Calculated properties

[r2SCANh] CuSiO3·H2O in R-3 (remark: in its own antiferromagnetic order): magnetization M = 0.00 μ_B/atom
[r2SCAN+rVV10] monoclinic europium oxysulfate in C2/c: magnetization M = 1.33 μ_B/atom
[revPBE] monoclinic cupric oxide in C2/c: magnetization M = 0.00 μ_B/atom
[r2SCAN0] tetragonal dicobalt boride in I4/mcm (remark: in its own antiferromagnetic order): magnetization M = 0.00 μ_B/atom [measured: saturation moment per atom 0.507 μB (printed per 3d atom)]
[BLYP] half-Heusler GdPdBi (remark: in its own antiferromagnetic order): magnetization M = 0.00 μ_B/atom
[HSE06+D3] Heusler Ni2MnSn: magnetization M = 1.16 μ_B/atom [measured: saturation moment per atom 0.995 μB (L2_1 Heusler)]
[BEEF-vdW] rock-salt MnO in Fm-3m (remark: in its own antiferromagnetic order): magnetization M = 0.00 μ_B/atom
[AM05] monoclinic iron phosphorus trisulfide in C2/m (remark: it relaxed far from the starting structure): magnetization M = 0.76 μ_B/atom
[MS2] CeVO4 in I41/amd: magnetization M = 0.17 μ_B/atom
[LAK] cubic intermetallic TiFe in Pm-3m: magnetization M = 0.38 μ_B/atom
[r2SCAN+rVV10] ScRh3 in Pm-3m: magnetization M = 0.00 μ_B/atom
[PBE+D3] rutile NiF2 in P42/mnm (remark: D3 may have made this false; in its own antiferromagnetic order): magnetization M = 0.00 μ_B/atom